Calculated properties

Task: estimate the PBEsol ΔSCF on r2SCAN+rVV10 geometries result for a C atom (bonded to H and 2 C; one of 3 alike) of intact adsorbed pyridine on F/Si(111) (1 ML, one F on each top Si) (coverage 0.87 per nm²) (remark: not checked against measurements; an idealized termination; less sure, as electrons probably drifted into a level that the hole pulls down).
Answer: C 1s core-level shift relative to C bonded to H and 2 C in gas-phase pyridine, averaged over 3 such atoms 0.98 eV

Task: estimate the transition-state theory on HSE06-D3(BJ)//r2SCAN+rVV10 with a ωB97M-V cluster correction result for the reaction O-SnCl3* + H2O → O-SnCl2(OH)* + HCl (co-reactant's ligand exchange; following O-H* + SnCl4 → O-SnCl3* + HCl; the grafted Sn is bonded to one O of the surface) on α-cristobalite SiO₂(101) with a single-silanol density of 4.9 nm⁻² (1.63 nm² cell) (remark: r2SCAN+rVV10 missed its lab check on barriers; the products lie above the transition state).
Answer: log10 reaction rate (s⁻¹ per free site, from the gas, 1 Torr, 200 °C) 1.0, log10 reaction rate (s⁻¹ per free site, from the gas, 1 Torr, 300 °C) 1.1, log10 reaction rate (s⁻¹ per free site, from the gas, 1 Torr, 400 °C) 1.2, base-10 log of the elementary-step rate constant, in s⁻¹, from the adsorbed initial state at 100 °C -0.8, base-10 log of the elementary-step rate constant, in s⁻¹, from the adsorbed initial state at 200 °C 1.9 and base-10 log of the elementary-step rate constant, in s⁻¹, from the adsorbed initial state at 300 °C 3.7

Task: estimate the LDA result for polar orthorhombic (space group No. 29) HfO₂ co-substituted with La (12.5% of cation sites) and Si (6.25% of cation sites) plus compensating O-site vacancies (3.12% of O sites) (stress-free, one quasi-random Hf26La4Si2O62 cell, single domain, axis 1 the long one and 3 along the polarization as counted from fluorite) (remark: not checked against measurements).
Answer: C44 42 GPa, C55 50 GPa and C66 80 GPa

Q: What does HSE06 give for the hafnium-zinc pair (Hf_Ga–Zn_Ga) in β-gallium sesquioxide (charge +1, spin 1/2, on the Ga site with 4 O at a mean 1.84 Å and the Ga site with 6 O at a mean 2.00 Å, about C1 symmetry, nucleus: O with 3 Ga at 1.87 to 2.03 Å, 2.38 Å from the atom with the most spin)?
A: The isotropic ¹⁷O hyperfine constant A_iso is -56.7 MHz, the ¹⁷O anisotropic HFCC A_aniso (A∥ = A_iso + 2A_aniso) is -43.3 MHz, the ¹⁷O C_Q is 0.89 MHz, the quadrupolar asymmetry parameter η_Q is 0.10, the integrated spin magnetization in the atom's Voronoi volume is 0.257 electrons and the PAW-sphere s spin population of the atom is 0.009 electrons.

Task: estimate the ωB97M-V/SMD//B3LYP-D4 result for HF-assisted aqueous H₂O₂ oxidation of Si-H in the Si(OSiH₃)₂(SiH₃)-H model cluster of native silicon oxide (3 further explicit waters, etchant at 1 mol/L, its parts already together, multistep oxidation) (remark: this method missed its lab check; in ωB97M-V/SMD it lies below a neighboring minimum, so is no barrier from that side).
Answer: Gibbs free energy of the first transition state (Si-O bond formation and H transfer) relative to the separated reactants at 25 °C 63.5 kJ mol⁻¹

Task: estimate the TASK result for N_O defect near the interface between amorphous Al₂O₃ and the amorphous InGaZn₄O₇ beneath it (2.2 Å into the amorphous InGaZn4O7 from interface 1) (remark: one site in one model; a metastable level in HSE06; the glass itself may hold the carrier; the same calculation in HSE06 missed its lab check).
Answer: (+1/0) charge transition level above the VBM of amorphous InGaZn₄O₇ 0.13 eV

Q: What does r2SCAN+rVV10 give for the band of the Al-O stretch of O bonded to Al and two Zn (one mode per cell) at the reacting site after the step AlMe2* → AlMe* + Me* (earlier: AlMe3 monomer dissociates at its bond to Me) on bare surface of amorphous InGaZnO₄ (1.2 nm² cell) (remark: not checked against measurements; one small patch, and a learned potential made the glass; the product may have lower forms)?
A: The absolute IR intensity A per cell (E-field perpendicular to the surface) is 69 km/mol.

Task: estimate the rev-vdW-DF2//r2SCAN+rVV10 result for the etch reaction LaCl3(s) + H(Me2amd)(g) → LaCl2(Me2amd)(g) + HCl(g) (Me2amd = N,N'-dimethylacetamidinate) of solid LaCl₃ (space group P63/m) (remark: only r2SCAN+rVV10 has a lab check's verdict).
Answer: net reaction energy per atom removed 3.31 eV

Task: estimate the r2SCAN ΔSCF result for an O atom (neighbours Ga at 1.81 Å (which has 4 O), Ga at 1.86 Å (4 O), In at 2.21 Å (4 O); 2.58 Å from the defect) at an O vacancy holding two H (charge 0; as two H on metals; the missing O was bonded to 1 In, 1 Ga and 1 Zn; nearest metals Zn at 1.8 Å, Ga at 2.1 Å, In at 2.6 Å, Ga at 3.1 Å and Ga at 3.2 Å) in amorphous In-Ga-Zn-O (In:Ga:Zn = 1:2:1) (remark: not checked against measurements; a learned potential made the glass).
Answer: O 1s BE shift vs. mean O BE of the defect-free film 0.08 eV

Task: estimate the r2SCAN ΔSCF on r2SCAN+rVV10 geometries result for a surface Mg atom (bonded to 4 O, and to 2 F of the adsorbate; level with the adsorbate-free surface's top heavy atom; one of 2 alike) beside reacted hexafluorobutadiene (split into C4F5 (on Mg and O) and F (on Mg)) on bare MgO(100) surface (coverage 0.71 per nm²) (remark: its lab check passed, but had no case like this; other products may be lower).
Answer: E_B(Mg 2p3/2) − E_B(substrate Mg 2p3/2) 1.05 eV, Mg 2p3/2 initial-state shift vs. the substrate line 0.76 eV and Mg 2p3/2 final-state shift vs. the substrate line 0.29 eV

Q: What does r2SCAN+rVV10 give for the reaction Si-OH + H2S → Si-SH + H2O of one molecule with one Si-OH bond in amorphous SiO2 with one OH group to six Si (modelled as Si36O75H6) (at one 1.61 Å bond picked as typical, with the attacked Si bonded to 4 O, and the leaving O to 1 H and 1 Si at an angle of 117° to the bond, before the molecule comes) (remark: the glass is a bond-switching model)?
A: The Bader charge on the attacked Si atom is 3.26 e and the AIM charge on the departing oxygen atom is -1.47 e.

Q: What does BEEF-vdW on rev-vdW-DF2 geometries give for an ordered monolayer of the carboxylic acid C12H25NO2 (R-COOH → RCOO* + ½ H2, R = 11-aminoundecyl) on pristine (111) facet of Ir (4.49 molecules per nm², 2 per cell) (remark: not checked against measurements)?
A: The bare-substrate work function is 5.72 eV.

Task: estimate the r²SCAN result for interstitial H near the interface of HfO2 on Ge(001) (0.2 Å into the Ge from interface 1, the upper (001) face of Ge against HfO2, bonded to 1 O at charge +1, bonded to 1 O at charge -1) (remark: one site in one model; one charge is only metastable; includes a wider rearrangement of the stack; the H stays a proton, with its electrons on the stack's own atoms; the same calculation in HSE06 missed its lab check).
Answer: thermodynamic charge-state transition energy (+1/-1) from the top of the germanium valence band 0.83 eV

Task: estimate the r2SCAN+rVV10//rev-vdW-DF2 result for the reaction Ru(Me-amd)2(CO)2* → Ru(Me-amd)2(CO)* + CO* on Ru(0001) precovered with 5.0 O per nm² (1.59 nm² cell, Me-amd: N,N'-dimethylacetamidinate) (remark: the same calculation in rev-vdW-DF2 missed its lab check on clean surfaces' barriers; the clean surface was searched harder than the layer).
Answer: transition-state destabilisation relative to the clean surface, both energies referenced to the gas (positive = less stable) 1.15 eV

Task: estimate the rev-vdW-DF2 with HSE06 band edges result for a substitutional scandium impurity at the gallium site in Al₇GaN₈ (space group Cm, monoclinic) (an ordered alloy, with the pure elements as reservoirs) (remark: not checked against measurements).
Answer: formation energy (E_F = E_g/2) -1.73 eV and lowest-formation-energy charge state at midgap 0.00 e

Q: What does r2SCAN molecular dynamics give for the recoil ejection of F from the surface of initially bare Al(111), then modified (added F: 3.6 per nm²) (kick along the outward normal to the F atom, which has 1 F-Al bond to the surface and is outermost, 0.83 nm² cell at 0 K, one trajectory after a recoil of 7.732 eV)?
A: The mag. moment on the F (atomic spheres, 6.33 fs) is 0.00 Bohr magnetons, the mag. moment on the F (atomic spheres, 13.78 fs) is 0.00 Bohr magnetons, the mag. moment on the F (atomic spheres, 21.23 fs) is 0.00 Bohr magnetons, the mag. moment on the F (atomic spheres, 32.03 fs) is 0.00 Bohr magnetons, the mag. moment on the F (atomic spheres, 44.91 fs) is 0.42 Bohr magnetons and the mag. moment on the F (atomic spheres, 59.46 fs) is 0.46 Bohr magnetons.